First-principles data

Iridium diffusion via vacancies in NbSi2 [P6222, No. 180] (substitutional on the Si site, paired with a Si vacancy, chemical potentials limited by the elemental phases or spontaneous vacancy formation, competing compounds neglected) was studied in optB86b-vdW on r2SCAN geometries (remark: the same calculation in r2SCAN missed its lab check; diffusion in real samples may be far faster), where its diffusion activation energy at the equilibrium vacancy concentration under Nb-rich conditions equals 2.01 eV and its diffusion activation energy at the equilibrium vacancy concentration under Si-rich conditions equals 2.81 eV. Within RPBE on r2SCAN geometries, platinum diffusion via vacancies in RuSi [Pm-3m, No. 221] (substitutional on the Ru site, paired with a Ru vacancy, chemical potentials limited by the elemental phases or spontaneous vacancy formation, competing compounds neglected) (remark: the same calculation in r2SCAN missed its lab check; may not be converged with the cell's size; an upper bound; diffusion in real samples may be far faster) is found to have a diffusion activation energy at the equilibrium vacancy concentration under Ru-rich conditions of 4.42 eV and a diffusion activation energy at the equilibrium vacancy concentration under Si-rich conditions of 3.95 eV. Within optB86b-vdW on r2SCAN geometries, Ta migration by the vacancy mechanism in TiSi [Pnma] (on Ti's site, paired with a vacancy of Ti, axes b < c < a, rich limits set by the pure elements or spontaneous vacancies, ignoring other compounds) (remark: the same calculation in r2SCAN missed its lab check; diffusion in real samples may be far faster) is found to have a diffusion activation energy at the equilibrium vacancy concentration under Ti-rich conditions of 7.02 eV and a diffusion activation energy at the equilibrium vacancy concentration under Si-rich conditions of 5.48 eV. Within RPBE on r2SCAN geometries, lithium diffusion via vacancies in IrO2 [P42/mnm, No. 136] (substitutional on the Ir site, paired with an Ir vacancy, chemical potentials limited by the elemental phases or spontaneous vacancy formation, competing compounds neglected) (remark: the same calculation in r2SCAN missed its lab check; a structure wasn't relaxed in its final electronic state; diffusion in real samples may be far faster) is found to have a diffusion activation energy at the equilibrium vacancy concentration under Ir-rich conditions of 5.94 eV and a diffusion activation energy at the equilibrium vacancy concentration under O-rich conditions of 4.11 eV. Pd migration by the vacancy mechanism in RuTi [Pm-3m] (on Ti's site, paired with a vacancy of Ti, rich limits set by the pure elements or spontaneous vacancies, ignoring other compounds) was studied in RPBE on r2SCAN geometries (remark: the same calculation in r2SCAN missed its lab check; may not be converged with the cell's size; an upper bound; diffusion in real samples may be far faster), where its diffusion activation energy at the equilibrium vacancy concentration under Ru-rich conditions equals 4.60 eV and its diffusion activation energy at the equilibrium vacancy concentration under Ti-rich conditions equals 6.08 eV. Copper diffusion via vacancies in Ni2Si [Pnma, No. 62] (Ni-site species + V_Ni pair, cell setting b < a < c, chemical-potential range cut off by elemental precipitation or spontaneous vacancies, stability against other compounds not imposed) was studied in r2SCAN (remark: this method missed its lab check; diffusion in real samples may be far faster), where its diffusion activation energy at the equilibrium vacancy concentration under Ni-rich conditions equals 2.29 eV and its diffusion activation energy at the equilibrium vacancy concentration under Si-rich conditions equals 1.50 eV. Tungsten diffusion via vacancies in TaN [P-62m, No. 189] (substitutional on the Ta site, paired with a Ta vacancy, chemical potentials limited by the elemental phases or spontaneous vacancy formation, competing compounds neglected) was studied in optB86b-vdW on r2SCAN geometries (remark: the same calculation in r2SCAN missed its lab check; may not be converged with the cell's size; a lower path may be missing; diffusion in real samples may be far faster), where its diffusion activation energy at the equilibrium vacancy concentration under Ta-rich conditions equals 6.75 eV and its diffusion activation energy at the equilibrium vacancy concentration under N-rich conditions equals 4.07 eV. Ag migration by the vacancy mechanism in Hf [P63/mmc] (on Hf's site, paired with a vacancy of Hf) was studied in RPBE on r2SCAN geometries (remark: the same calculation in r2SCAN missed its lab check on differences between solutes), where its activation energy for diffusion including vacancy formation, thermal equilibrium vacancies equals 3.04 eV and its Q at fixed vacancy concentration equals 0.80 eV. Cadmium diffusion via vacancies in RhAl [Pm-3m, No. 221] (substitutional on the Rh site, paired with a Rh vacancy, chemical potentials limited by the elemental phases or spontaneous vacancy formation, competing compounds neglected) was studied in PBEsol on r2SCAN geometries (remark: the same calculation in r2SCAN missed its lab check; may not be converged with the cell's size; an upper bound; diffusion in real samples may be far faster), where its diffusion activation energy at the equilibrium vacancy concentration under Rh-rich conditions equals 5.20 eV and its diffusion activation energy at the equilibrium vacancy concentration under Al-rich conditions equals 3.26 eV. Yttrium diffusion via vacancies in TaC [Fm-3m, No. 225] (substitutional on the Ta site, paired with a Ta vacancy, chemical potentials limited by the elemental phases or spontaneous vacancy formation, competing compounds neglected) was studied in RPBE on r2SCAN geometries (remark: the same calculation in r2SCAN missed its lab check; diffusion in real samples may be far faster), where its diffusion activation energy at the equilibrium vacancy concentration under Ta-rich conditions equals 7.72 eV and its diffusion activation energy at the equilibrium vacancy concentration under C-rich conditions equals 7.31 eV. Within PBEsol on r2SCAN geometries, tin diffusion via vacancies in OsAl [Pm-3m, No. 221] (substitutional on the Al site, paired with an Al vacancy, chemical potentials limited by the elemental phases or spontaneous vacancy formation, competing compounds neglected) (remark: the same calculation in r2SCAN missed its lab check; an upper bound; diffusion in real samples may be far faster) is found to have a diffusion activation energy at the equilibrium vacancy concentration under Os-rich conditions of 5.93 eV and a diffusion activation energy at the equilibrium vacancy concentration under Al-rich conditions of 6.63 eV. Within RPBE on r2SCAN geometries, osmium diffusion via vacancies in WC [P-6m2, No. 187] (substitutional on the W site, paired with a W vacancy, chemical potentials limited by the elemental phases or spontaneous vacancy formation, competing compounds neglected) (remark: the same calculation in r2SCAN missed its lab check; diffusion in real samples may be far faster) is found to have a diffusion activation energy at the equilibrium vacancy concentration under W-rich conditions of 9.85 eV and a diffusion activation energy at the equilibrium vacancy concentration under C-rich conditions of 9.45 eV. Antimony diffusion via vacancies in Ru2Al3 [I4/mmm, No. 139] (substitutional on the Al site, paired with an Al vacancy, chemical potentials limited by the elemental phases or spontaneous vacancy formation, competing compounds neglected) was studied in r2SCAN (remark: this method missed its lab check; an upper bound; diffusion in real samples may be far faster), where its diffusion activation energy at the equilibrium vacancy concentration under Ru-rich conditions equals 3.05 eV and its diffusion activation energy at the equilibrium vacancy concentration under Al-rich conditions equals 4.33 eV. Sodium diffusion via vacancies in MoC [P-6m2, No. 187] (substitutional on the Mo site, paired with a Mo vacancy, chemical potentials limited by the elemental phases or spontaneous vacancy formation, competing compounds neglected) was studied in PBEsol on r2SCAN geometries (remark: the same calculation in r2SCAN missed its lab check; diffusion in real samples may be far faster), where its diffusion activation energy at the equilibrium vacancy concentration under Mo-rich conditions equals 8.68 eV and its diffusion activation energy at the equilibrium vacancy concentration under C-rich conditions equals 8.23 eV. Iridium diffusion via vacancies in HfC [Fm-3m, No. 225] (substitutional on the C site, paired with a C vacancy, chemical potentials limited by the elemental phases or spontaneous vacancy formation, competing compounds neglected) was studied in optB86b-vdW on r2SCAN geometries (remark: the same calculation in r2SCAN missed its lab check; diffusion in real samples may be far faster), where its diffusion activation energy at the equilibrium vacancy concentration under Hf-rich conditions equals 2.98 eV and its diffusion activation energy at the equilibrium vacancy concentration under C-rich conditions equals 4.40 eV. Within RPBE on r2SCAN geometries, zirconium diffusion via vacancies in Ta2C [P-3m1, No. 164] (substitutional on the Ta site, paired with a Ta vacancy, chemical potentials limited by the elemental phases or spontaneous vacancy formation, competing compounds neglected) (remark: the same calculation in r2SCAN missed its lab check; diffusion in real samples may be far faster) is found to have a diffusion activation energy at the equilibrium vacancy concentration under Ta-rich conditions of 8.27 eV and a diffusion activation energy at the equilibrium vacancy concentration under C-rich conditions of 7.28 eV.